Q: What does HSE06 (relaxed in HSE06) give for Cl_O in low-density a-InGaZnO4 (4.75 g/cm³) (remark: a learned potential made the glass; not checked against measurements; the sites that gave a value needn't be typical)?
A: The standard deviation over sites of the Fermi level, counted upwards from the conduction band minimum, at which the ion takes two electrons and parts into a neutral O vacancy and a distant ion (charge +1) is 0.23 eV.